Calculated properties

Within r²SCAN+rVV10, H2 adsorbed on a full inhibitor layer of (dimethylamino)dimethyl(octyl)silane (bound by SiMe2(nOct)(NMe2) + H* → SiC10H23* + C2H7N; 0.7 per nm²) on model SiOCH: methylated a-SiO<sub>2</sub>, 2.8 Si-CH<sub>3</sub> nm⁻², 1.4 OH nm⁻² (1.45 nm² cell) (remark: one patch of a glass that a learned potential made; the slab may have a lower form) is found to have a shortest distance from the molecule's H to the surface's O of 2.61 Å and a Q<sub>Bader</sub>(adsorbate) of 0.00 e.
The reaction Hf(NEtMe)4 → HfC12H32N4(H)* (in which the surface's O-H bond parts, with what it took from the surface in brackets; Hf(NEtMe)4 = tetrakis(ethylmethylamido)hafnium) at a full inhibitor layer of trimethoxy(propyl)silane (bound by Si(nPr)(OMe)3 + H* → SiC5H13O2* + CH4O; 2.5 per nm²) on amorphous HfO2 with 6.7 OH per nm² (1.19 nm² cell, gas at 10 Pa) was studied in transition-state theory on r²SCAN+rVV10 (remark: not checked against measurements; an unconfirmed saddle; one patch of a glass that a learned potential made; other bonds change too; the product can fall back, so it assumes a further step that takes 1 s; with estimated vibrations), where its log10 of the net rate per site in s⁻¹ at 150 °C, for this reaction in the absence of competing ones equals -22.8, its log10 of the net rate per site in s⁻¹ at 250 °C, for this reaction in the absence of competing ones equals -21.8 and its log10 of the net rate per site in s⁻¹ at 350 °C, for this reaction in the absence of competing ones equals -21.3.
Within transition-state theory on optB88-vdW//r²SCAN+rVV10, the reaction [C12H28NSi]* + HfCl4 → Cl* + [C12H28NSi]HfCl3* at a full inhibitor layer of (dimethylamino)dimethyl(octyl)silane (bound by SiMe2(nOct)(NMe2) → SiC12H28N* + ½ H2; 1.3 per nm²) on clean Cu(111) surface (1.48 nm² cell, gas at 10 Pa) (remark: not checked against measurements; with estimated vibrations) is found to have a decadic logarithm of the rate coefficient in s⁻¹ for reaction out of the adsorbed state at 250 °C of 2.0.
Within r²SCAN+rVV10, the reaction TiBr4 → TiBr4* (between the inhibitors) at a full inhibitor layer of butanethiol (bound by BuSH → C4H9S* + ½ H2; 5.7 per nm²), less one molecule per cell, on bare Ru(0001) (1.57 nm² cell) (remark: not checked against measurements; the adsorbed precursor is ionized, so this holds only at about one per cell; the inhibitors move aside, over an unknown barrier; the top may be a constrained point on the way into the layer) is found to have an activation barrier from the adsorbed state of 1.17 eV.